PBE+D3(BJ) run on PtTe2 (space group P-3m1) finished: density = 10.39 g/cm³, mean distance to the nearest neighbour = 2.700 Å, lattice constant a = 4.044 Å, lattice constant c = 5.080 Å, mean distance from the Te site to its 3 nearest neighbours = 2.700 Å [experiment: density 9.8 g/cm³ (CdI2 type, single crystal, slightly Pt-deficient, trace S, hydrostatic weighing), a = 4.01, c = 5.201 Å (CdI2 type)]